Calculated properties

According to r2SCAN+SOC, ordered In0.75Al0.25P0.25As0.75 (Pmm2) (under 1 GPa) has a mean atomic volume of 25.8 Å3/atom.
At the vdW-DF-cx level, KRbLaYTe4 (P2/m) shows a mean atomic volume of 37.6 Å3/atom.
At the optPBE-vdW level, ordered Ge0.4Si0.6 (R3m) shows a ΔE_f of 0.03 eV per atom.
According to PET-OMat-S (machine-learned potential), CuRhPt4Al6 (I4/mmm) has an isotropic shear modulus μ (Hill approximation) of 33.87 GPa, a polycrystalline Young's modulus (Hill) of 93.82 GPa, an elastic stiffness c11 of 220.5 GPa, an elastic stiffness c12 of 98.76 GPa, an elastic stiffness c13 of 136.5 GPa and an elastic stiffness c33 of 129.2 GPa.